Simulation summary

- ZnEt2 adsorbed on fluorinated β-Ga2O3(010), with 2.9 terminal F and 8.7 bridging F per nm², intact molecule, surface coverage 0.73 nm^-2: ωB97M-V//r2SCAN+rVV10 (remark: not checked against measurements; the surface is metastable, as it has a lower form; at best metastable, as a reacted form is lower in r2SCAN+rVV10; a bond of the surface opens) adsorption energy, negative when adsorption is favourable -1.46 eV
- reaction 3 Al(CH3CH(CH2)CH3)3(g) + Ir(CH2CHCH2)(CO)3(g) → IrAl3(s) + 9 CH3C(CH2)CH3(g) + 3/2 C2H2(g) + 3 CO(g) + 11/2 H2(g): ωB97M(2) with measured sublimation enthalpies and rev-vdW-DF2's formation energy of the solid (remark: the same calculation in ωB97M-V missed its lab check) ΔH<sub>r</sub> at 298 K 8.45 eV